{"formula": "FeGaAl", "sg": "Pmmm", "xc": "r2SCAN meta-GGA", "closest Fe–Ga contact distance [Å]": 2.47, "closest Fe–Al contact distance [Å]": 2.49}